First-principles data

Crystal, Case, Method, Result
gaseous CH3SiH2CH2SiH2OH, -, ωB97X-D3(BJ), dipole moment 1.15 D
gaseous MoCl3(OEt), name: trichloro(ethoxo)molybdenum, ωB97M-V without VV10//ωB97X-D3(BJ), dipole moment 4.18 D
gaseous [Ta(NH2)5]2, -, PBE0-D3(BJ), dipole moment 0.05 D; HOMO energy -5.99 eV; computed HOMO-LUMO gap 5.57 eV; zero-point energy 682.2 kJ/mol; standard entropy at 298 K 616 J/(mol K); harmonic wavenumber of the strongest infrared band 663 cm-1
gaseous PbO2, name: lead dioxide, ωB97M-V without VV10//ωB97X-D3(BJ), dipole moment 0.02 D
gaseous InMe2(StBu), -, PBE0-D3(BJ), dipole moment 1.96 D; HOMO energy -6.52 eV; computed HOMO-LUMO gap 5.65 eV; zero-point energy 510.3 kJ/mol; standard entropy at 298 K 491 J/(mol K); harmonic wavenumber of the strongest infrared band 745 cm-1
gaseous RuF(OH), name: fluoro(hydroxo)ruthenium, ωB97M-V without VV10//ωB97X-D3(BJ), dipole moment 2.18 D
gaseous EtCpH, EtCpH: 1-ethylcyclopentadiene, ωB97X-D3(BJ), dipole moment 0.76 D
gaseous NbCl5(CO), -, PBE0-D3(BJ), dipole moment 1.16 D; HOMO energy -8.76 eV; computed HOMO-LUMO gap 4.58 eV; zero-point energy 37.5 kJ/mol; standard entropy at 298 K 448 J/(mol K); harmonic wavenumber of the strongest infrared band 396 cm-1
gaseous Si(OH)(CH3)3, -, ωB97X-D3(BJ), dipole moment 1.38 D
gaseous [In(NHtBu)3]2, -, PBE0-D3(BJ), dipole moment 0.21 D; HOMO energy -5.69 eV; computed HOMO-LUMO gap 5.19 eV; zero-point energy 2176.4 kJ/mol; standard entropy at 298 K 1065 J/(mol K); harmonic wavenumber of the strongest infrared band 3112 cm-1
gaseous WH2Cp2, -, PBE0-D3(BJ), dipole moment 1.36 D; HOMO energy -4.78 eV; computed HOMO-LUMO gap 4.49 eV; zero-point energy 487.9 kJ/mol; standard entropy at 298 K 390 J/(mol K)
gaseous VOCl3, -, ωB97X-D3(BJ), dipole moment 0.34 D
gaseous Ni(dmamp)2, name: bis(1-dimethylamino-2-methyl-2-propoxo)nickel, ωB97M-V without VV10//ωB97X-D3(BJ), dipole moment 0.37 D
gaseous C2HF3, name: trifluoroethylene, ωB97M-V without VV10//ωB97X-D3(BJ), dipole moment 1.28 D; mean static electronic polarizability 4.32 Å³
gaseous WOF4(NHMe2), name: (dimethylamine)tetrafluorooxotungsten, ωB97M-V without VV10//ωB97X-D3(BJ), dipole moment 5.05 D
gaseous Ru(dmbd)(CO)2, "name: dicarbonyl(2,3-dimethylbutadiene)ruthenium", ωB97M-V without VV10//ωB97X-D3(BJ), dipole moment 3.09 D
gaseous Zn(acac)2(CO), acac: acetylacetonato, PBE0-D3(BJ), dipole moment 0.12 D; HOMO energy -6.66 eV; computed HOMO-LUMO gap 5.39 eV; zero-point energy 607.4 kJ/mol; standard entropy at 298 K 662 J/(mol K); harmonic wavenumber of the strongest infrared band 1645 cm-1
vanadium–zirconium neutral-atom pair in isolation, "lowest electronic state found, positive when Zr carries the partial positive charge", scalar-relativistic r2SCAN, dipole moment (0.25 Å apart) 2.46 D; dipole moment (0.3 Å apart) 2.39 D; dipole moment (0.35 Å apart) 1.75 D; dipole moment (0.4 Å apart) 0.84 D; dipole moment (0.45 Å apart) 1.39 D; dipole moment (0.5 Å apart) -1.92 D
gaseous [GaHMe2]2, -, PBE0-D3(BJ), dipole moment 0.01 D; HOMO energy -7.63 eV; computed HOMO-LUMO gap 7.27 eV; zero-point energy 419.3 kJ/mol; standard entropy at 298 K 460 J/(mol K); harmonic wavenumber of the strongest infrared band 1307 cm-1
gaseous GaCl3(NHMe2), -, PBE0-D3(BJ), dipole moment 6.51 D; HOMO energy -8.54 eV; computed HOMO-LUMO gap 7.73 eV; zero-point energy 263.7 kJ/mol; standard entropy at 298 K 432 J/(mol K); harmonic wavenumber of the strongest infrared band 416 cm-1
gaseous NbCl5(AsH3), -, PBE0-D3(BJ), dipole moment 3.25 D; HOMO energy -8.50 eV; computed HOMO-LUMO gap 4.57 eV; zero-point energy 81.8 kJ/mol; standard entropy at 298 K 467 J/(mol K); harmonic wavenumber of the strongest infrared band 388 cm-1
gaseous SiH4, "from the crystal with space group P212121, 4 formula units per primitive cell, hypothetical packing copied from the Ge analogue", rev-vdW-DF2, dipole moment 0.00 D; lowest harmonic wavenumber 886 cm-1
gaseous Hf(C5H5)2(Me)Cl, "from the crystal with space group P21/c, 4 formula units per primitive cell, hypothetical packing copied from the Zr analogue, an ordered model of a disordered crystal", rev-vdW-DF2, dipole moment 3.24 D; mean Hf-Cl bond length 2.394 Å; mean Hf-C bond length 2.486 Å
gaseous PHCl2, name: dichlorophosphine, ωB97M-V without VV10//ωB97X-D3(BJ), dipole moment 1.20 D; mean static electronic polarizability 8.27 Å³
gaseous Ni(EtCp)2, -, ωB97X-D3(BJ), dipole moment 0.49 D
gaseous CdCl, -, PBE0-D3(BJ), dipole moment 3.52 D; HOMO energy -6.51 eV; computed HOMO-LUMO gap 2.74 eV; zero-point energy 1.9 kJ/mol; standard entropy at 298 K 253 J/(mol K); harmonic wavenumber of the strongest infrared band 314 cm-1
gaseous Nb(NH2NH)I4, -, ωB97X-D3(BJ), dipole moment 6.35 D
gaseous ZnHCl, -, ωB97X-D3(BJ), dipole moment 1.77 D
gaseous Ca(tmeda)(C2H12B2N)2 (C2H12B2N has SMILES [BH3-][N+]([BH3-])(C)C), "from the crystal with space group P21/c, 4 formula units per primitive cell", rev-vdW-DF2, dipole moment 5.48 D; mean Ca-N bond length 2.619 Å; mean Ca-B bond length 2.750 Å
"gaseous AlC4Cl2H9O, the monomer of Al3(C4H9O)3Cl6 (C4H9O has SMILES CCCC[O-])", "from the crystal with space group P-1, 4 formula units per primitive cell, an ordered model of a disordered crystal", rev-vdW-DF2, dipole moment 2.13 D
sulfur–germanium neutral-atom pair in isolation, "lowest electronic state found, positive when Ge carries the partial positive charge", scalar-relativistic r2SCAN, dipole moment (0.5 Å apart) -3.70 D; dipole moment (0.6 Å apart) -0.51 D; dipole moment (0.7 Å apart) 0.63 D; dipole moment (0.8 Å apart) 0.22 D; dipole moment (0.9 Å apart) -0.24 D; dipole moment (1 Å apart) -0.65 D
gaseous AlCl3(thf), thf: tetrahydrofuran, PBE0-D3(BJ), dipole moment 7.43 D; HOMO energy -8.39 eV; computed HOMO-LUMO gap 7.77 eV; zero-point energy 327.8 kJ/mol; standard entropy at 298 K 448 J/(mol K); harmonic wavenumber of the strongest infrared band 552 cm-1